| Crystal | Case | Functional | Remark | Defect level (0/-2) above EV of a-InGaZnO₄ [eV] |
|---|---|---|---|---|
| oxygen interstitial near the heterointerface of an amorphous SiO₂ film on amorphous InGaZnO₄ | on the a-InGaZnO₄ side, 1.1 Å from interface 2, bonds: 3 In at charge +2, 1 Ga and 2 Zn at charge -2 | r2SCAN | one site in one model; the glass itself may hold the carrier; the defect moves or rebonds away from this site; not converged with the cell's size; the same calculation in HSE06 missed its lab check | 0.98 |